[r²SCAN] low-density non-crystalline InGaZnO₄ (mass density 5.24 g/cm³), O atom (bonded to 1 In, 1 Ga and 1 Zn; 3.20 Å from the defect) at an O vacancy (charge 0; the missing O was bonded to 1 Ga and 2 Zn; nearest metals Zn at 1.4 Å, Zn at 1.6 Å, Ga at 1.6 Å, Zn at 3.5 Å and Ga at 3.6 Å) (remark: such values missed their lab check; a learned potential made the glass): ¹⁷O quadrupolar coupling constant C_Q = 5.26 MHz, quadrupole asymmetry parameter η = 0.58